Within optB88-vdW//rev-vdW-DF2, the reaction H2O* → OH* + H* on Ru(0001) precovered with 9.8 CO per nm² (1.02 nm² cell) (remark: the same calculation in rev-vdW-DF2 missed its lab check on clean surfaces' barriers; any barrier to entering the layer is left out) is found to have a transition-state energy relative to the gas-phase reactant of 0.32 eV.

the reaction Mo(CH2CHCH2)Cp(CO)2* → Mo(CH2CHCH2)(CO)2* + (Cp)* on Mo(321) precovered with 10.8 O per nm² (1.67 nm² cell) was studied in r2SCAN+rVV10//rev-vdW-DF2 (remark: the same calculation in rev-vdW-DF2 missed its lab check on clean surfaces' barriers; the barrier may be far too high, as the path may not begin at the reactant's lowest pose; the layer rearranges into a higher form than its reference, and a lower one may exist; the path may rise further; any barrier to entering the layer is left out; only an estimate, as no saddle converged), where its transition-state energy relative to the gas-phase reactant equals -0.13 eV.

the reaction Ir(C2H4)2(acac)* → Ir(C2H4)(acac)* + C2H4* on Ir(111) precovered with 7.4 O per nm² (1.61 nm² cell, acac: acetylacetonate) was studied in r2SCAN+rVV10//rev-vdW-DF2 (remark: the same calculation in rev-vdW-DF2 missed its lab check on clean surfaces' barriers; any barrier to entering the layer is left out), where its transition-state energy relative to the gas-phase reactant equals -1.10 eV.

the reaction RhCp(CO)2* → Rh(CO)2* + (Cp)* on Rh(211) precovered with 7.9 O per nm² (1.78 nm² cell) was studied in optB88-vdW//rev-vdW-DF2 (remark: the same calculation in rev-vdW-DF2 missed its lab check on clean surfaces' barriers; the layer rearranges into a higher form than its reference, and a lower one may exist), where its transition-state energy relative to the gas-phase reactant equals -1.56 eV.